| Formula | Symmetry | Method | Result |
|---|---|---|---|
| BaMgSi | P4/nmm | DFT-r2SCAN | C11 82.5 GPa; C12 10.2 GPa; C13 22.6 GPa; C33 52.6 GPa; C44 20.8 GPa; C66 38.5 GPa |
| cubic Zr₆ScN₈ | Fm3̄m, cubic | DFT-r2SCAN | C11 502 GPa; C12 108 GPa; C44 153 GPa |
| orthorhombic Zn₂GeAs₄ | Pnma, orthorhombic | DFT-r2SCAN | C44 40.7 GPa; C55 36.5 GPa; C66 21.8 GPa |
| monoclinic CoZr₂As | P2₁/m, monoclinic | DFT-r2SCAN | C11 271 GPa; C12 92.1 GPa; C13 79.5 GPa; C22 226 GPa; C23 99.7 GPa; C33 207 GPa |
| tetragonal GaY₂CaO | P4/mmm, tetragonal | DFT-r2SCAN | C11 172 GPa; C12 45.4 GPa; C13 36.3 GPa; C33 147 GPa; C44 55.2 GPa; C66 55.3 GPa |
| monoclinic SrGe₂F₆ | C2/m, monoclinic | r²SCAN+rVV10 | C46 -14.5 GPa |
| MgRuSn | I4mm | DFT-r2SCAN | C11 212 GPa; C12 90.1 GPa; C13 78.2 GPa; C33 149 GPa; C44 109 GPa; C66 94.4 GPa |
| monoclinic BiTlO₂ | C2/c, monoclinic | r²SCAN+rVV10 | C44 15.6 GPa; C55 45.9 GPa; C66 16.1 GPa; C15 -7.1 GPa; C25 -0.1 GPa; C35 -14.6 GPa |
| monoclinic CeBr₂Cl₂ | P2/c, monoclinic | r²SCAN+rVV10 | C44 4.5 GPa; C55 3.7 GPa; C66 4.3 GPa; C15 1.3 GPa; C25 -0.5 GPa; C35 -0.7 GPa |
| rhombohedral Ga₂MgTe₄ | R3̄m, rhombohedral | r²SCAN+rVV10 | C11 70.3 GPa; C12 27.4 GPa; C13 11.0 GPa; C33 43.1 GPa; C44 11.3 GPa; C14 -1.0 GPa |
| LaPdScS3 | P21/m | DFT-r2SCAN | C44 40.4 GPa; C55 22.3 GPa; C66 65.4 GPa; C15 -8.9 GPa; C25 5.1 GPa; C35 -5.2 GPa |
| orthorhombic Rh₂₀Ca₇B₁₄ | Fmmm, orthorhombic | DFT-r2SCAN | C11 344 GPa; C12 123 GPa; C13 110 GPa; C22 318 GPa; C23 121 GPa; C33 400 GPa |